DFT results

DFT (LDA) run on triclinic In4Ga3Te6Se (P-1), neutral native In interstitial, 28-atom cell, chemical potentials of the pure elements (remark: doubtful: it includes the strain energy of another functional's geometry) finished: E_f = 0.47 eV
LAK run on tetragonal Hf2NbGe2 (P4/mbm) (remark: doubtful: it includes the strain energy of another functional's geometry) finished: formation energy per atom = -0.67 eV/atom
DFT-PBEsol run on PtNi2B (Cmcm), (001) surface, 10.5 Å film finished: E_vac − EF = 4.42 eV
DFT (LDA) run on orthorhombic Na2Ga2GeSe6 (Fdd2), In incorporated on the Ge sublattice, site fraction 1/4 finished: calculated maximum bandgap in the neighbourhood of the Fermi energy = 1.519 eV, calculated gap between the highest occupied and lowest unoccupied levels = 0.000 eV
vdW-DF-C09 run on orthorhombic KAu3Sn3 (100) surface (Pmmn), t_film = 11.6 Å (remark: doubtful: it includes the strain energy of another functional's geometry) finished: surface energy σ = 0.79 J m-2
DFT (r2SCAN) run on monoclinic Ba3Ag2Au2In2 (Cm) finished: density of states within about 0.4 eV of the Fermi energy = 0.622 states/eV per atom, Ba3Au4In2–Ba3Ag4In2 mixing energy (C2/m endmembers as reference) = -2.480 meV/atom
DFT (r2SCAN) run on tetragonal Al3B2As5 (I-4m2), Ga incorporated on the B sublattice, site fraction 1/10 finished: ΔE_sub = -1.49 eV
DFT (r2SCAN) run on hexagonal MnCoGe (P-62m) (remark: doubtful: it relaxed to a cell whose proportions differ from the given one's by over 8%) finished: formation energy per atom = -0.26 eV/atom
hybrid DFT (HSE06) run on monoclinic MgCdSSe (010) surface (Cm), t_film = 8.3 Å finished: surface energy σ = 0.39 J m-2
hybrid DFT (HSE06) run on tetragonal Sc2AlSi2 (100) surface (P4/mbm), t_film = 13.1 Å finished: calculated electronic band gap = 0.00 eV
DFT-PBEsol run on triclinic Ca3Bi3As2PSe2S (P1) finished: hole effective mass (harmonic mean over directions) = 0.380 m0, arithmetic mean of the Voigt and Reuss shear moduli = 34.39 GPa, Young's modulus (Voigt–Reuss–Hill average) = 85.73 GPa, largest normal-mode wavenumber at the simulation cell's Brillouin-zone center = 243.6 cm^-1, Ca3Bi3As2PS3–Ca3Bi3As2PSe3 mixing energy (Cm endmembers as reference) = 2.472 meV/atom, ν (Hill average) = 0.247
DFT-PBEsol run on PbSnSe2 (P-1) finished: lattice parameter along the a axis = 4.259 Å, b-axis lattice constant = 7.385 Å, unit-cell edge length c = 11.25 Å